## α-cristobalite SiO2(101) with 4.9 single silanols per nm², O atom (in C2H8GaHfO3; bonded to H, Hf and Ga) of the adsorbed product of the step Hf-O-H* + GaMe3 → Hf-O-GaMe2* + CH4 (earlier: HfCl4 binds at O-H and loses Cl as HCl, then H2O replaces the grafted group's Cl with OH, releasing HCl (three times)), coverage 0.61 per nm²
r2SCAN+rVV10 results
remark: the product may have lower forms
interatomic distance between bonded O and H atoms: 0.96 Å
interatomic distance between bonded O and Hf atoms: 2.03 Å
interatomic distance between bonded O and Ga atoms: 2.12 Å
height above the topmost non-hydrogen atom of the adsorbate-free surface: 2.7 Å

## Ru(0001), with a full layer of H in fcc hollows, Zr atom (bonded to 4 N, and to 3 Ru of the surface) of intact adsorbed Zr(NMe2)4, coverage 0.99 per nm²
RPBE ΔSCF on r2SCAN+rVV10 geometries results
remark: not checked against measurements; partly dissociated, with a bond stretched by over 18%; a bond of the surface opens; less sure for a transition metal in a compound
core-level Zr 3d5/2 binding-energy shift (relative to Zr bonded to 4 N in gaseous Zr(NMe2)4, after adding the adsorbate-free surface's work function): 0.00 eV

## shorted FeCAP made of (001)-oriented Pca21 Hf0.5Zr0.5O2 and Mo(110) electrodes, 8 cation planes thick, ordered alloy, bcc Mo strained to fit the film, abrupt single-domain model, polarization counted from cubic fluorite, with 1/2 O removed and 1/2 N added for each outermost cation at its top interface
r2SCAN+rVV10 results
remark: not checked against measurements; such voltages were far off in lab checks, mostly with the wrong sign
built-in potential at zero displacement field (top minus bottom electron barrier): -0.11 V

## Ti(CH3NCH2)(N(CH3)2)2Cp adsorbed on Si-terminated C49-TiSi2(021) (axes a < c < b)
rev-vdW-DF2 results
closest C(ads)–Si(surf) contact: 1.98 Å
closest H(ads)–Ti(surf) contact: 2.08 Å
closest N(ads)–Si(surf) contact: 1.98 Å
d_max(Ti-N) within the adsorbate: 2.26 Å
d_max(C-N) within the adsorbate: 1.49 Å
d_max(Ti-C) within the adsorbate: 2.44 Å

## 3C-GaP, missing P atom (v_P), charge +2, spin 1/2, about C3v symmetry, nucleus: P with 4 Ga at 2.31 to 2.39 Å, 2.31 Å from the atom with the most spin, mean of 3 alike
PBEsol on HSE06 geometries results
remark: this charge is never the stable one
atomic spin population (Voronoi partitioning): 0.016 electrons

## SiHCl2* → SiCl2* + H* on Cu(111)
harmonic transition-state theory on RPBE//rev-vdW-DF2 results
log10 k_f(200 °C) in s⁻¹: 11.2
log10 k_f(300 °C) in s⁻¹: 11.6
log10 k_f(400 °C) in s⁻¹: 11.9
log10 of the site-normalized backward rate constant in s⁻¹ at unit coverages, 300 °C: 10.8

## Al (No. 225), randomly distributed O interstitials, 5.8 defects per 100 lattice sites, static lattice, directionally averaged
LDA + Kubo-Greenwood on PBEsol geometries results
remark: not checked against measurements
residual resistivity ρ_0: 16.2 μΩ-cm
ratio of residual resistivity ρ_0 to defect content: 2.8 μΩ cm per % of sites

## amorphous In-Ga-Zn oxide (In:Ga:Zn = 2:1:1), O atom (bonded to 1 In, 1 Ga and 1 Zn at 1.84 to 2.05 Å), defect-free, quenched sample 3
r2SCAN with semicore states results
remark: such values missed their lab check; a learned potential made the glass
oxygen-17 quadrupolar coupling C_Q: 4.46 MHz

## gaseous SnOI, name: iodooxotin
ωB97M-V//ωB97X-D3(BJ) results
I 5p contribution to the hole orbital after ionisation without geometry relaxation: 65 %
Sn 5s contribution to the hole orbital after ionisation without geometry relaxation: 12 %
O 2p contribution to the hole orbital after ionisation without geometry relaxation: 10 %
Sn 5p contribution to the hole orbital after ionisation without geometry relaxation: 10 %
root-mean-square radius of the orbital emptied on vertical ionisation: 2.1 Å

## dissociative electron attachment to gas-phase HfHF3 yielding HfF3⁻ + H
B2GP-PLYP-D3(BJ)//ωB97X-D3(BJ) results
remark: not checked against measurements
thermochemical threshold E_th(0 K): 2.09 eV

## gas-phase dissociative electron attachment e⁻ + ZrCpMe3 → ZrMe3⁻ + Cp
PBE0-D3(BJ)//ωB97X-D3(BJ) results
remark: not checked against measurements
thermochemical threshold E_th(0 K): 3.96 eV

## Co_4 cluster on a 1T-HfS2 monolayer, lowest-lying isomer found, unreacted with the support
PBEsol results
remark: the same calculation in r2SCAN+rVV10 missed its lab check; rests on an intact structure that is metastable against reacting with the surface; the flat form isn't level
adatom detachment energy (one atom, final state an isolated adatom): -0.28 eV
splitting energy into 2-atom + 2-atom adsorbed clusters: 0.50 eV

## fluorinated β-Ga2O3(010), with 11.6 F per nm², ligand transfer F* + AlCl3 → Cl* + AlFCl2, which hands Cl to a top Ga atom (originally bonded to 3 F and 2 O), 1.37 nm² cell
transition-state theory on ωB97M-V//r2SCAN+rVV10 results
remark: r2SCAN+rVV10 missed its lab check on barriers; a higher saddle may lie on the way; the products lie above the transition state; the surface is metastable, as it has a lower form
log10 of the surface reaction rate constant in s⁻¹ at 150 °C, from the adsorbed state: 3.9
log10 of the surface reaction rate constant in s⁻¹ at 250 °C, from the adsorbed state: 5.6
log10 of the surface reaction rate constant in s⁻¹ at 350 °C, from the adsorbed state: 6.8

## the gas-phase dissociative electron attachment e⁻ + ZnMe(dmae) → ZnMe⁻ + dmae, dmae: 2-dimethylaminoethoxo
ωB97M-V//ωB97X-D3(BJ) results
remark: not checked against measurements
thermochemical threshold E_th(0 K): 3.39 eV

## nonpolar o-phase (Pbcn) ZrO2 (100) film with 2 layers of metal ions and vacuum on both sides, clean slab, indexed to a 5.0 × 5.6 × 5.2 Å bulk cell
r2SCAN on r2SCAN+rVV10 geometries results
remark: not checked against measurements; the Pbcn crystal isn't quite a minimum; the film left that phase as it relaxed, and what it became depends on the search
slab energy in excess of the bulk crystal divided by the total area of both surfaces: 1.237 J/m2
E − E(bulk monoclinic P21/c): 1249.0 meV per cation
size of the vacuum-level shift from one face to the other: 0.00 eV

## Ba/Mo co-doped tetragonal ZrO2 (P42/nmc) with 6.25% Ba and 6.25% Mo on the cation sites, 0 GPa, Zr28Ba2Mo2O64 quasirandom supercell, single configuration
PBEsol results
remark: not checked against measurements; the tetragonal cell is distorted, and is tetragonal only on average
average ion-clamped dielectric constant ε_∞: 5.62

## β-Si3N4 (No. 176), native N interstitial (N_i), spin magnetic moments of 1 and 0 μB in charge states 0 and -1, respectively, metastable in charge state 0
r2SCAN results
remark: such barriers missed their lab check, and real ones can be far lower
electron capture barrier E_b (classical, CCD, initial charge state q = 0): 1.21 eV

## Al3Sc (Pm-3m), coherent twin boundary on (111), under 2% compressive biaxial strain in the plane
RPBE on r2SCAN geometries results
remark: not checked against measurements
planar fault energy: 95.3 mJ/m²

## gas-phase ion-pair formation e⁻ + RhCp(CO) → RhCp⁻ + CO⁺ + e⁻
B2GP-PLYP-D3(BJ)//ωB97X-D3(BJ) results
remark: not checked against measurements; a ground state's spin is unsure
thermochemical threshold E_th(0 K): 15.69 eV

## LaCu2Sn2 intermetallic (No. 129), DFT-r2SCAN optimised crystal structure
LAK + Boltzmann transport with a constant relaxation time results
remark: the same calculation in r2SCAN missed its lab check on Hall coefficients for a constant mean free path
weak-field ordinary Hall coefficient at 295 K with the magnetic field along the a axis: 3.74 ×10⁻¹⁰ m³/C
low-field ordinary Hall coefficient R_H at 295 K for B ∥ c: 1.78 ×10⁻¹⁰ m³/C
orientation-averaged normal Hall coefficient at 295 K (low field, negative for n-type conduction): 3.09 ×10⁻¹⁰ m³/C

## amorphous Ga-Zn oxide (Ga:Zn = 1:2), Zn atom (bonded to 5 O at 2.07 to 2.39 Å), defect-free, quenched sample 1
LAK on r2SCAN geometries results
remark: such values missed their lab check; a learned potential made the glass
nuclear quadrupole coupling constant C_Q of ⁶⁷Zn: 20.5 MHz

## WO3 (tungsten oxide) (No. 14), Gd dopant on a W site (Gd_W)
r2SCAN results
remark: this charge state isn't settled
gadolinium Bader net charge at a total defect charge of -1: 2.29 e
gadolinium Bader net charge at a total defect charge of -3: 2.27 e

## silicon (100)-(2×1) surface in which every dimer carries one OH group and one hydrogen atom (OH always on the same side of the row), reaction Si-H* + SiMe3(NMe2) → Si-SiMe3* + HNMe2 (SiMe3(NMe2) = (dimethylamino)trimethylsilane), 1.18 nm² supercell
ωB97M-V//r2SCAN+rVV10 results
remark: r2SCAN+rVV10 missed its lab check on barriers
activation energy from the adsorbed state: 1.50 eV
ΔE‡ relative to the separated reactants: 0.71 eV

## monoclinic HfO2 (P21/c), Al on Hf's site next to N on O's site, in its lowest form at each charge
r2SCAN results
remark: the supercell may bias an open shell's anisotropy; not checked against measurements
P_min (q = +3, E_F at VBM), lowest principal value of the elastic dipole tensor P_ij (P > 0 for expansion): -4.2 eV
middle of the three eigenvalues of the elastic dipole P, charge state q = +3, Fermi level pinned at the VBM, P > 0 for expansion: 6.3 eV
largest principal value of the elastic dipole tensor in charge state +3 with the Fermi level at the VBM (positive for lattice expansion): 8.1 eV

## LaRh3Si2 (lanthanum rhodium silicide) (No. 191)
RPBE results
remark: the lattice has imaginary phonons at 295 K in one or more functionals
a-axis lattice constant: 5.6772 Å
unit cell dimension c: 3.6887 Å

## cleavage of the Sn–O bond in the tin-oxo resist model cluster Sn(CH3)(OH)2-OSn(OH)2CH3 by aqueous HF, 3 additional explicit H₂O, etchant at 1 mol L⁻¹, path starting with binding of the new group at the metal center
PBE0-D3(BJ)/SMD//B3LYP-D4 results
remark: this method missed its lab check; includes the metal's uptake of water; the metal may hold too few waters; forms with a further bridge, which can be much lower, were left out
Gibbs free energy of the reactant complex relative to the separated reactants at 25 °C: -6.0 kJ mol⁻¹
Gibbs energy of activation Δ‡G for TS1 measured from the isolated reactants (formation of the Sn-F bond, 25 °C): -3.0 kJ mol⁻¹
free energy of intermediate 1 (bond not yet cleaved, new ligand other than water bound to the metal) at 25 °C with respect to the separated reactants: -32.3 kJ mol⁻¹
ΔG(TS2, 2 H transfers) vs. separated reactants at 25 °C: 1.6 kJ mol⁻¹
relative free energy of the bond-intact second intermediate bearing a new non-aqua ligand on the metal (25 °C, sum of isolated reactants set to zero): -36.1 kJ mol⁻¹
free energy of the third transition state (3 hydrogen transfers) relative to the isolated reactants at 25 °C: -0.9 kJ mol⁻¹

## O_i in amorphous InGaZnO4 with a low mass density of 5.53 g/cm³, site forming a peroxide in charge state 0, one O bonded to Zn (2.09 Å) and In (2.12 Å), the other to Zn (2.14 Å) and In (2.15 Å)
HSE06 (relaxed in HSE06) results
remark: a learned potential made the glass; not checked against measurements, and a related check on crystals missed; one site in one model
(0/−1) acceptor level below the conduction band: 1.16 eV
(−1/−2) double acceptor level below the conduction band: 1.76 eV
(0/−2) transition level above the valence band: 1.15 eV
(0/−1) acceptor level above the valence band: 1.45 eV
(−1/−2) double acceptor level above the valence band: 0.85 eV

## a-Ta2O5 (4.7 OH/nm²), reaction O-H* + MoO2Cl2 → O-MoO2Cl* + HCl at a full inhibitor layer of butanethiol (bound by BuSH + OH* → C4H9S* + H2O; 3.1 per nm²), less one molecule per cell,, 1.27 nm² supercell
HSE06-D3(BJ)//r2SCAN+rVV10 results
remark: not checked against measurements; one patch of a glass that a learned potential made; the separated products may be too high; the slab has a lower form
reaction energy between isolated reactants and isolated products: -0.55 eV

## gas-phase dissociative ionization e⁻ + InMe3(py) → InMe3⁺ + pyridine + 2 e⁻, py: pyridine
ωB97M-V//ωB97X-D3(BJ) results
remark: not checked against measurements
thermochemical threshold E_th(0 K): 8.79 eV

## amorphous indium gallium zinc oxide with an atomic ratio of In:Ga:Zn = 1:1:2, O atom (bonded to 3 In and 1 Ga; 2.96 Å from the defect) at an O vacancy holding one H (charge +1; as H on metal; the missing O was bonded to 3 In and 1 Zn; nearest metals Zn at 1.9 Å, In at 2.2 Å, In at 2.3 Å, In at 2.7 Å and Zn at 3.6 Å)
r2SCAN results
remark: not checked against measurements; a learned potential made the glass; includes a lasting rearrangement of the glass; without the cell's charged background, about 0.2 eV higher per unit of positive charge; with the core hole its sign may differ
O 1s BE shift (initial state only) vs. mean O BE of the defect-free film: 0.75 eV
change in the atom's initial-state O 1s binding energy on introducing the defect: 0.04 eV

## bare Si-Co-Si-terminated CoSi2(111) surface, inhibitor layer of butanethiol (bound by BuSH → C4H9S* + H*), 1.10 nm² supercell
rev-vdW-DF2//r2SCAN+rVV10 results
remark: r2SCAN+rVV10 missed its lab check on layers' densities and losses
coverage at saturation, defined by site exhaustion or by further molecules gaining over 1.1 eV less than the first: 4.6 molecules per nm²

## a-Al2O3 (7.2 OH/nm²), reaction [C5H7O2]* + Mo(C6H6)2 → [C5H7O2]Mo(C6H6)* + C6H6 at a full inhibitor layer of acetylacetone (enol) (bound by Hacac + OH* → C5H7O2* + H2O; 3.6 per nm²), less one molecule per cell,, in-plane cell area 1.11 nm², pressure of the gas 10 Pa
transition-state theory on optB88-vdW//r2SCAN+rVV10 results
remark: not checked against measurements; a lower path may exist; a structure isn't fully relaxed; an unconfirmed saddle; one patch of a glass that a learned potential made; the slab has a lower form; with estimated vibrations
log10 of the net rate per site in s⁻¹ at 150 °C, ignoring competing reactions: -16.7
log10 of the net rate per site in s⁻¹ at 250 °C, ignoring competing reactions: -13.3
log10 of the net rate per site in s⁻¹ at 350 °C, ignoring competing reactions: -11.0